Simulation summary

Compound, Symmetry, Method, Density of states within about 0.2 eV of the Fermi energy [states/eV per atom]
Ce2N2Cl5, Cmmm, OFR2, 1.255
TaMoS2Se2, R3m, LDA, 0.448